Calculated properties

Task: estimate the DFT-r2SCAN result for Fe6CoAu2 [#129].
Answer: heat of formation -0.05 eV per atom

Q: What does r2SCAN+rVV10 give for Sc4PbBi3 [#221]?
A: The magnetic moment is 0.00 μ_B/atom.

Task: estimate the DFT-r2SCAN result for CuZnSi3N5 [P21].
Answer: bulk modulus K 216 GPa

Q: What does DFT-r2SCAN give for Ni3Pt2 [#2]?
A: The density is 14.77 g/cm^3, the E_hull (compound itself excluded from the hull) is 39 meV per atom, the crystal binding energy relative to isolated atoms is 5.14 eV per atom and the electronic DOS g(EF) is 0.91 per eV per atom.

Q: What does DFT-r2SCAN give for the (0001) surface of MnCo4Al5 [R-3m]?
A: The γ_surf is 1.91 J m-2.

Task: estimate the RPBE result for Zr3Ni2CuSn3 [#44] (remark: −0.42 eV and −0.45 eV on other faces).
Answer: E_ads(H) from RPBE -0.90 eV

Q: What does DFT-r2SCAN give for Sr8Al12SbO24I [P-43m]?
A: The volume is 18.3 Å3/atom.

Q: What does DFT-r2SCAN give for Mg2Hf3Zr2O12 [#2]?
A: The volume is 11.6 Å3/atom.

Q: What does DFT-HSE06 give for Cu2Al2Si3P4Se4 [P-4]?
A: The theoretical smallest direct band-gap energy Eg,dir is 1.95 eV, the density is 3.82 g/cm^3 and the E_hull (compound itself excluded from the hull) is 35 meV per atom.

Task: estimate the DFT-r2SCAN result for Ac2Mo3S12 [#15].
Answer: heat of formation -1.01 eV per atom

Q: What does DFT-r2SCAN give for Ni5Ge4Si [P21/c]?
A: The shear elastic modulus is 73 GPa and the elastic modulus is 188 GPa.

Q: What does r2SCAN+rVV10 give for Y8HfN8F2 [R-3m]?
A: The density is 6.50 g/cm^3, the E_hull (compound itself excluded from the hull) is 22 meV per atom, the crystal binding energy relative to isolated atoms is 6.64 eV per atom and the electronic DOS g(EF) is 0.15 per eV per atom.

Q: What does r2SCAN+rVV10 give for CsZn4As3 [#123] (elements: metals)?
A: The lowest antisite pair formation energy is 2.52 eV.

Task: estimate the DFT-r2SCAN result for La2Pd6Si [#166].
Answer: heat of formation -0.90 eV per atom

Task: estimate the DFT-r2SCAN result for a (031)-oriented surface of GaSi3C3N [#25] (remark: may be polar).
Answer: γ_surf 3.34 J m-2

Task: estimate the DFT-r2SCAN result for HfTi3C3N [#11].
Answer: magnetic moment 0.00 μ_B/atom